| Compound | Symmetry | Functional | Energy width ΔE of the hyperbolic window [eV] | Average interband ε₂ between 800 and 2500 nm |
|---|---|---|---|---|
| SrPtSbO6 | P312 | r2SCAN meta-GGA | 0.21 | 2.1 |
| BiInTaO6 | P4_2nm | r2SCAN meta-GGA | 0.48 | 0.61 |
| CaY2P | R-3m | r²SCAN+rVV10 | 0.00 | 22 |
| Hf3Zr3TaN8 | R-3m | r2SCAN meta-GGA | 0.00 | 20 |
| Y6TeSe2S3 | C2/m | r2SCAN meta-GGA | 0.72 | 26 |
| V2Ni9As | P4/mmm | r2SCAN meta-GGA | 0.00 | 56 |
| La2Rh3CuP4 | P-4m2 | r2SCAN meta-GGA | 0.00 | 30 |
| CaLa4Pt4 | I4/m | r2SCAN meta-GGA | 0.00 | 30 |
| Sr2Ag4SnGe3 | P-4m2 | r2SCAN meta-GGA | 0.00 | 30 |
| La2Mg4RuAg | Amm2 | r2SCAN meta-GGA | 0.00 | 37 |
| Mg2NiGa6 | C2/m | r2SCAN meta-GGA | 0.00 | 59 |
| Pt7InBi2P2 | I4/mmm | r2SCAN meta-GGA | 0.00 | 38 |